Simulation summary

metal-ferroelectric-metal stack of (111)-oriented Pca2_1 Hf0.5Zr0.5O2 and Ir(111) electrodes at zero bias, 6 cation planes thick, ordered alloy, fcc Ir strained to fit the film, abrupt single-domain model, polarization counted from cubic fluorite, with 1 O added for each outermost cation at its top interface, polarized toward the top interface by LDA on r2SCAN+rVV10 geometries (remark: not checked against measurements) => out-of-plane electric field E_film (negative if opposed to the polarization P) 5.6 MV/cm
ferroelectric t-PbTiO3(001) (P4mm) between (001)-oriented platinum plates with no voltage across them, 17 cation planes thick, ending in TiO2, fcc Pt strained to fit the film, abrupt single-domain model, with Al in place of all the outermost cations at its top interface, polarized toward the top interface by LDA on r2SCAN+rVV10 geometries (remark: not checked against measurements; carriers spilled into the film in r2SCAN+rVV10, so barriers and fields reflect a pinned band edge, not the interface) => out-of-plane electric field E_film (negative if opposed to the polarization P) -2.2 MV/cm
a shorted capacitor of polar (Pca21) Hf0.5Zr0.5O2 (001) between W(110) electrodes, 8 cation planes thick, ordered alloy, bcc W strained to fit the film, abrupt single-domain model, polarization counted from cubic fluorite, with 1/2 H added for each outermost cation at its top interface, polarized toward the top interface by r2SCAN+rVV10 (remark: not checked against measurements) => out-of-plane electric field E_film (negative if opposed to the polarization P) 1.8 MV/cm